Task: estimate the r²SCAN result for MoNb5 (P4/mmm).
Answer: cell length a 3.262 Å, c-axis lattice parameter 9.881 Å, calculated density 8.852 g cm⁻³, mean NN distance 2.814 Å, min. Mo–1NN distance 2.793 Å and d_max from Mo to its first coordination shell 2.793 Å

Q: What does N12-SX give for Pb4SSeTe2 (Imma) (Imma-ordered, unlike-pair fraction 62%) (remark: doubtful: it includes the strain energy of another functional's geometry)?
A: The energy difference ΔE with respect to the Cmmm ordered configuration is -9.658 meV/atom.

Q: What does r2SCAN+D3(BJ) give for C16H8S3 (P212121)?
A: The hole conductivity effective mass (directional harmonic mean) is 4.540 mₑ.

Q: What does r2SCAN-L give for SnTe2 (P63mc) (-3% biaxial strain in the (0001) plane, other dimensions held) (remark: doubtful)?
A: The average DOS within approximately ±0.2 eV of the Fermi level is 0.389 states/eV per atom.

Q: What does PBEsol+SOC give for Lu2InGa (P4/mmm) (remark: doubtful)?
A: The average DOS within approximately ±0.2 eV of the Fermi level is 0.579 states/eV per atom.

Task: estimate the rev-vdW-DF2 result for Zr2TiHfO8 (C2).
Answer: ΔEf -3.33 eV/atom

Q: What does PET-OMAD-S (machine-learned potential) give for ScNaTe2 (P63/mmc)?
A: The atomic volume is 28.4 Å3/atom.

Task: estimate the r²SCAN result for Y6In3O2 (I4/mmm) (+2.4% biaxial strain in the (001) plane, other dimensions held).
Answer: average DOS within approximately ±0.4 eV of the Fermi level 0.479 states/eV per atom, strain energy Es 13.63 meV/atom and mean biaxial stress (tension positive) 3.510 GPa

Task: estimate the rev-vdW-DF2 result for TaSeS (R-3m).
Answer: atomic volume 20.9 Å3/atom

Q: What does r2SCAN+rVV10 give for wurtzite MgTe ([1-100], [11-20] shear strain component = +3.6%)?
A: The hole conductivity effective mass (directional harmonic mean) is 0.581 mₑ, the strain energy Es is 1.691 meV/atom and the stress in shear is 0.443 GPa.

Task: estimate the MACE-MPA-0 (machine-learned potential) result for AuAg3Ti3 (Amm2).
Answer: min. optical phonon freq. at Γ (imag. as negative) 38.35 cm⁻¹

Q: What does mTASK give for InB3N4 (Amm2)?
A: The hole conductivity effective mass (directional harmonic mean) is 0.668 mₑ.